Simulation summary

| compound | space group | theory | result |
|---|---|---|---|
| Ca6CoN5 | P6_3/mcm, no. 193 | r2SCAN meta-GGA | 3d-projected electron count per Co site in the occupied bands 7.2; occupied Co 3d band center relative to the valence band maximum -3.74 eV; 2p-projected electron count per N site in the occupied bands 4.7; occupied N 2p band center relative to the valence band maximum -1.93 eV |
| C18H11ClN3O4Re | P-1, no. 2 | r2SCAN+rVV10 | NN O–H separation 0.99 Å; NN C–H separation 1.08 Å; NN C–O separation 1.15 Å; NN C–N separation 1.34 Å; NN Re–C separation 1.89 Å; NN H–Cl separation 2.03 Å |